First-principles data

We ran rSCAN on ordered InP0.25As0.25Sb0.5 (Aem2, #39) (remark: doubtful: it includes the strain energy of another functional's geometry) and found that its energy relative to the I-4 order is 1.312 meV/atom.